Calculations on GaN in the flat-layer P6_3/mmc-type hexagonal structure (planarity imposed), 4.17% of cation sites occupied by B (clamped to the wurtzite phase's (0001) plane at -1% biaxial strain, one quasi-random Ga46B2N48 cell) with r2SCAN (remark: the same calculation in HSE06 missed its lab check) yield a calculated bandgap energy (counting any defect levels) of 2.6 eV.

Calculations on rock salt GaN with Y on 50% of the cation sites (stress-free, one quasi-random Ga24Y24N48 cell) with LDA (remark: the same calculation in HSE06 missed its lab check) yield a calculated bandgap energy (counting any defect levels) of 1.5 eV.

With HSE06 on r2SCAN+rVV10 geometries, we obtain for antipolar orthorhombic (Pbca) ZrO2 with Sr on 6.25% of the cation sites and compensating vacancies on 3.12% of the O sites, with the dopants filling adjacent cation planes in turn, normal to the polar phase's b axis (stress-free, Zr30Sr2O62 cell) (remark: not checked against measurements) a calculated bandgap energy (counting any defect levels) of 5.2 eV.

With HSE06 on r2SCAN+rVV10 geometries, we obtain for a (001) rs-MgO/rs-CaO SL (3 and 1 cation planes in turn, stress-free, space group P4/mmm) (remark: not checked against measurements) a calculated bandgap energy of 5.6 eV.

With HSE06 on r2SCAN+rVV10 geometries, we obtain for polar orthorhombic HfO2 (space group 29) with cation-site Ba at 3.12% and compensating O vacancies on 1.56% of the O sublattice ((111) film at +3% biaxial strain, one quasi-random Hf31BaO63 cell, lowest unconstrained path found for polarization reversal in 32 formula units) a calculated bandgap energy (at the transition state) of 5.8 eV.

With PBEsol, we obtain for rutile TiO2 with 2 Bi_Ti and 1 V_O per 16-f.u. cell (lowest arrangement found, stress-free, space group Cm) (remark: not checked against measurements; the rutile cell can't hold a distortion that may lower it) a calculated bandgap energy of 2.0 eV.

With HSE06 on r2SCAN+rVV10 geometries, we obtain for monoclinic ZrO2, space group P21/c, doped with barium (6.25% of cation sites) and containing 3.12% compensating oxygen vacancies (clamped to the polar phase's (111) plane at -2% biaxial strain, in its own lowest orientation, one quasi-random Zr30Ba2O62 cell) (remark: not checked against measurements) a calculated bandgap energy (counting any defect levels) of 5.2 eV.

With r2SCAN, we obtain for P21/c Hf0.5Zr0.5O2 co-doped with 6.25% Al and 3.12% Si on the cation sublattice, charge-compensated by vacancies on 1.56% of O sites (stress-free, one quasi-random Zr15Hf14Al2SiO63 cell) (remark: not checked against measurements) a calculated bandgap energy (counting any defect levels) of 4.3 eV.

Calculations on monoclinic (P21/c) ZrO2 with Lu on 12.5% of the cation sites and compensating vacancies on 3.12% of the O sites (stress-free, one quasi-random Zr28Lu4O62 cell) with HSE06 (remark: not checked against measurements) yield a calculated bandgap energy (counting any defect levels) of 5.0 eV.

Calculations on TiO2 with a rutile-type crystal structure ((001) film clamped to the lattice of SnO2, space group I-4) with DD-PBE0 on r2SCAN+rVV10 geometries (remark: not checked against measurements) yield a calculated bandgap energy of 3.3 eV.

With HSE06 on r2SCAN+rVV10 geometries, we obtain for rocksalt-structured ZnO with substitutional Cd at a cation fraction of 4.17% (stress-free, one quasi-random Zn46Cd2O48 cell) (remark: this method missed its lab check) a calculated bandgap energy (counting any defect levels) of 2.5 eV.

Calculations on monoclinic HfO2, space group P21/c, doped with beryllium (6.25% of cation sites) and containing 3.12% compensating oxygen vacancies (stress-free, one quasi-random Hf30Be2O62 cell) with LDA (remark: not checked against measurements) yield a calculated bandgap energy (counting any defect levels) of 3.8 eV.

With HSE06 on r2SCAN+rVV10 geometries, we obtain for Ca-Si co-doped wurtzite AlN with 8.33% Ca and 8.33% Si on the cation sites ((0001) film at +2% biaxial strain, one quasi-random Al40Ca4Si4N48 cell, lowest unconstrained path found for polarization reversal in 48 formula units) a calculated bandgap energy (at the transition state) of 4.1 eV.

Calculations on an anatase cell of 8 TiO2 units with 7 of its titanium atoms replaced by tin (one quasi-random cell, stress-free, space group P-42m) with LDA (remark: not checked against measurements) yield a calculated bandgap energy of 2.1 eV.

Calculations on monolayer WSe2 sandwiched between two MoSe2 monolayers in AbA BcB CaC registry (lettered from the bottom) (sites lettered from the bottom, anions in capitals, strained to a common lattice) with r2SCAN+rVV10 (remark: not checked against measurements) yield a calculated bandgap energy of 1.1 eV.

Calculations on MgO:Be (rock salt, 4 Be_Mg in 16 f.u.) (one quasi-random cell, (111) film at -1% biaxial strain, space group P1) with DD-PBE0 on r2SCAN+rVV10 geometries (remark: not checked against measurements; for one orientation of the dopants) yield a calculated bandgap energy of 8.0 eV.

Calculations on antipolar Pbca-HfO2 with 6.25% of the host cations replaced by aluminum and 1.56% of the oxygen sites left vacant to compensate (clamped to the polar phase's (111) plane at +1% biaxial strain, in its own lowest orientation, one quasi-random Hf30Al2O63 cell) with HSE06 on r2SCAN+rVV10 geometries (remark: not checked against measurements) yield a calculated bandgap energy (counting any defect levels) of 5.5 eV.

Calculations on tetragonal (P42/nmc) Hf0.5Zr0.5O2 co-doped with 6.25 at.% Ca and 6.25 at.% W (cation basis) (stress-free, one quasi-random Hf14Zr14Ca2W2O64 cell) with HSE06 on r2SCAN+rVV10 geometries (remark: not checked against measurements; the tetragonal cell is distorted, and is tetragonal only on average) yield a calculated bandgap energy (counting any defect levels) of 4.3 eV.

Calculations on polar orthorhombic (Pca21) Hf0.5Zr0.5O2 with Ce on 6.25% of the cation sites ((111) film at +3% biaxial strain, one quasi-random Hf15Zr15Ce2O64 cell, lowest unconstrained path found for polarization reversal in 32 formula units) with HSE06 on r2SCAN+rVV10 geometries yield a calculated bandgap energy (at the transition state) of 4.0 eV.

Calculations on TiO2 with a rutile-type crystal structure ((100) film strained 25% of the way to the lattice of RuO2, space group Pnnm) with r2SCAN+rVV10 (remark: not checked against measurements; its symmetry isn't settled) yield a calculated bandgap energy of 2.2 eV.

Calculations on polar orthorhombic (Pca21) ZrO2 with Ge on 6.25% of the cation sites ((111) film at +2% biaxial strain, one quasi-random Zr30Ge2O64 cell, uniform polarization reversal with the polar and spacer layers swapping roles) with HSE06 on r2SCAN+rVV10 geometries (remark: the polar phase is strongly distorted) yield a calculated bandgap energy (at the transition state) of 5.7 eV.

With HSE06, we obtain for wurtzite Al0.75Sc0.25N with 12.5% Y on the cation sublattice (stress-free, one quasi-random Al30Sc12Y6N48 cell) (remark: this method missed its lab check) a calculated bandgap energy (counting any defect levels) of 4.4 eV.

Calculations on wurtzite Al0.67Sc0.33N with 8.33% Y on the cation sublattice ((0001) film at 0% biaxial strain, one quasi-random Al28Sc16Y4N48 cell) with PBEsol (remark: the same calculation in HSE06 missed its lab check) yield a calculated bandgap energy (counting any defect levels) of 3.1 eV.

With r2SCAN+rVV10, we obtain for rock salt Al0.67Sc0.33N with O on 12.5% of the anion sites and compensating vacancies on 4.17% of the cation sites (stress-free, one quasi-random Al30Sc16N42O6 cell) (remark: the same calculation in HSE06 missed its lab check) a calculated bandgap energy (counting any defect levels) of 2.0 eV.